Crystal  System  Theory  Remark  Result
bare W(110) slab  Ru atom (bonded to 6 C, and to 4 W of the surface) of intact adsorbed RuCp2, coverage 0.88 per nm²  PBEsol ΔSCF on r2SCAN+rVV10 geometries  not checked against measurements; partly dissociated, with a bond stretched by over 18%; less sure for a transition metal in a compound  core-level Ru 3d5/2 binding-energy shift (relative to Ru bonded to 10 C in gaseous RuCp2, after adding the adsorbate-free surface's work function) -1.01 eV
clean (10-10)-oriented AlN surface  Ru atom (bonded to 9 C, and to Al of the surface) of intact adsorbed Ru(EtCp)2, coverage 0.59 per nm²  PBEsol ΔSCF on r2SCAN+rVV10 geometries  not checked against measurements; partly dissociated, with a bond stretched by over 18%; less sure for a transition metal in a compound  core-level Ru 3d5/2 binding-energy shift (relative to Ru bonded to 10 C in gaseous Ru(EtCp)2) -0.47 eV
bare Ta(110)  Ru atom (in C8H10O2Ru; bonded to 6 C, and to 3 Ta of the surface) of the adsorbed product of the step Ru(dmbd)(CO)3 → Ru(dmbd)(CO)2* + CO* (dmbd = 2,3-dimethylbutadiene), coverage 0.81 per nm²  PBEsol ΔSCF on r2SCAN+rVV10 geometries  not checked against measurements; the product may have lower forms; less sure for a transition metal in a compound  core-level Ru 3d5/2 binding-energy shift (relative to Ru bonded to 7 C in gaseous Ru(dmbd)(CO)3, after adding the adsorbate-free surface's work function) -2.35 eV